Calculated properties

Compound	Space group	Functional	Remark	ΔH_mix relative to Cs2KRbTe6 (Cm) and Cs2KRbSe6 (Cm) [meV/atom]
RbKCs2TeSe5	No. 8	DFT-LDA	doubtful: it includes the strain energy of another functional's geometry	-31.78